Calculated properties

| formula | space group | method | average distance from C to its 4 nearest neighbors [Å] | average distance from Ge to its 4 nearest neighbors [Å] |
|---|---|---|---|---|
| B12Ge2C | Cm, #8 | GGA-PBEsol | 1.848 | 2.123 |